First-principles data

Task: estimate the HSE result for Rb2LiIrI5Br [Cm] (remark: doubtful: it includes the strain energy of another functional's geometry).
Answer: energy of mixing from Rb2LiIrBr6 and Rb2LiIrI6 in the P-3m1 structure 1.831 meV/atom